First-principles data

Crystal & Symmetry & Theory & Work function Φ [eV] \\
\hline
(111)-oriented RhAcSi$_{3}$ surface & Cmmm, #65 & DFT (r2SCAN) & 3.67 \\